First-principles data

r2SCAN+rVV10 predicts that Mg2AgAlS4 (I-42m) has a hole effective mass (harmonic mean over directions) of 1.726 m_0.
DFT-LDA gives Bi2Sb4O8BrCl (No. 139) a hole effective mass (harmonic mean over directions) of 0.671 m_0.
r2SCAN meta-GGA gives BaSr3O8 (Pmm2) a hole effective mass (harmonic mean over directions) of 2.285 m_0 and a median energy of optical transitions of 9.926 eV.
GGA-PBEsol predicts that Sr4SSe3 (P2/c) has a hole effective mass (harmonic mean over directions) of 0.427 m_0, a GH of 30.44 GPa, an aggregate Young's modulus Y (VRH) of 75.16 GPa, a Poisson's ratio νH in the Hill approximation of 0.234 and a longitudinal sound speed in the polycrystalline material of 4.444 km s⁻¹.
r2SCAN+D3(BJ) predicts that Sb6Se2Te7 (Cm) (remark: doubtful: the gap is so narrow that the bands may be inverted) has a hole effective mass (harmonic mean over directions) of 0.115 m_0.
vdW-DF3-opt1 gives Sn3SSe5 (No. 157) a hole effective mass (harmonic mean over directions) of 0.648 m_0.
r2SCAN meta-GGA gives CsLiZrF6 (No. 149) a hole effective mass (harmonic mean over directions) of 2.394 m_0.
TASK predicts that Ir2Sb2TeS (No. 4) has a hole effective mass (harmonic mean over directions) of 0.325 m_0.
r2SCAN+D3(BJ) gives Sr2OPo (No. 129) a hole effective mass (harmonic mean over directions) of 0.639 m_0.
rev-vdW-DF2 predicts that AsSeCl (P21/m) has a hole effective mass (harmonic mean over directions) of 1.443 m_0, a GH of 13.44 GPa, an aggregate Young's modulus Y (VRH) of 34.24 GPa and a Poisson's ratio νH in the Hill approximation of 0.274.
r2SCAN meta-GGA gives CaBiSbO4 (No. 12) a hole effective mass (harmonic mean over directions) of 2.349 m_0.
r2SCAN meta-GGA gives Hg3Zn3SeS3Te2 (No. 8) a hole effective mass (harmonic mean over directions) of 0.145 m_0 and an energy of mixing ΔE_mix (reference states: Hg3Zn3Se4Te2 and Hg3Zn3S4Te2, both in space group Cm) of -0.081 meV per atom.
GGA-PBEsol gives BaMgCdPAs (No. 36) a hole effective mass (harmonic mean over directions) of 0.245 m_0, a GH of 27.14 GPa, an aggregate Young's modulus Y (VRH) of 69.55 GPa, a Γ-point frequency of the computational cell's topmost phonon branch of 272.7 cm⁻¹, a Poisson's ratio νH in the Hill approximation of 0.281 and a longitudinal sound speed in the polycrystalline material of 4.163 km s⁻¹.
r2SCAN meta-GGA gives HfZrSi2O8 (No. 82) a hole effective mass (harmonic mean over directions) of 1.488 m_0.
r2SCAN meta-GGA predicts that Ga2Al3PSb4 (C2) has a hole effective mass (harmonic mean over directions) of 0.164 m_0.
TASK gives Ag2Al2SO3 (No. 5) a hole effective mass (harmonic mean over directions) of 2.020 m_0.